Crystal, Theory, Shortest C–Mo bond length between adsorbate and surface [Å], max. C-C bond length (adsorbate) [Å]
cyclo[C(CCH)CHCHCHCHCH] adsorbed on Mo(110), rev-vdW-DF2, 2.10, 1.48